Calculated properties

* cubic boron nitride, V(N)–V(B) center, charge +2, spin 1, about C3v symmetry, nucleus: B with 4 N at 1.52 to 1.58 Å, 1.52 Å from the atom with the most spin, mean of 6 alike: PBEsol on HSE06 geometries a_iso(¹¹B) -5.22 MHz, ¹¹B anisotropic hyperfine constant b (A∥ = a + 2b) 1.35 MHz, local spin population from Voronoi analysis 0.004 electrons
* 4H-silicon carbide, O(C)–B(C) center, 4H polytype, charge 0, spin 1/2, on the hexagonal site of C and the quasi-cubic site of C, about Cs symmetry, nucleus: B with 4 Si at 1.89 to 1.96 Å, part of the defect, 3.16 Å from the atom with the most spin: r²SCAN on HSE06 geometries (remark: in a test radical the isotropic part was over 25% off the all-electron value) a_iso(¹¹B) -1.24 MHz, ¹¹B anisotropic hyperfine constant b (A∥ = a + 2b) 0.71 MHz
* α-quartz silica, B(Si)–B(Si) center, charge -1, spin 1/2, about C1 symmetry, nucleus: B with 4 O at 1.42 to 1.61 Å, part of the defect, 1.61 Å from the atom with the most spin: DD-PBE0 on HSE06 geometries a_iso(¹¹B) -14.7 MHz, ¹¹B anisotropic hyperfine constant b (A∥ = a + 2b) 3.23 MHz, ¹¹B nuclear quadrupole coupling eQV_zz/h 1.44 MHz, local spin population from Voronoi analysis -0.011 electrons